First-principles data

Calculations on p-type transport in ordered Mg<sub>0.75</sub>Hg<sub>0.25</sub>Se (Pmn2<sub>1</sub>) with HSE06 with spin–orbit coupling yield a S (600 K, doping 1e+18 cm⁻³) of 661 μV K⁻¹, a S (600 K, doping 1e+19 cm⁻³) of 463 μV K⁻¹, a S (600 K, doping 1e+20 cm⁻³) of 269 μV K⁻¹ and a S (600 K, doping 1e+21 cm⁻³) of 101 μV K⁻¹.
With r2SCAN with spin–orbit coupling, we obtain for conduction electrons in t-CPPD (Ca<sub>2</sub>P<sub>2</sub>O<sub>7</sub>·2H<sub>2</sub>O) a S (600 K, doping 1e+18 cm⁻³) of -505 μV K⁻¹, a S (600 K, doping 1e+19 cm⁻³) of -309 μV K⁻¹ and a S (600 K, doping 1e+20 cm⁻³) of -133 μV K⁻¹.
With r2SCAN with spin–orbit coupling, we obtain for holes in Na2BeF4 (P21/c) (remark: The holes are so heavy that they may hop rather than move in bands, which the calculation assumes) a S (600 K, doping 1e+18 cm⁻³) of 914 μV K⁻¹, a S (600 K, doping 1e+19 cm⁻³) of 715 μV K⁻¹, a S (600 K, doping 1e+20 cm⁻³) of 517 μV K⁻¹ and a S (600 K, doping 1e+21 cm⁻³) of 318 μV K⁻¹.
Calculations on p-type transport in Sr<sub>2</sub>P<sub>2</sub>Se<sub>6</sub> (P2<sub>1</sub>/c) with HSE06 with spin–orbit coupling yield a S (600 K, doping 1e+18 cm⁻³) of 717 μV K⁻¹, a S (600 K, doping 1e+19 cm⁻³) of 519 μV K⁻¹, a S (600 K, doping 1e+20 cm⁻³) of 322 μV K⁻¹ and a S (600 K, doping 1e+21 cm⁻³) of 134 μV K⁻¹.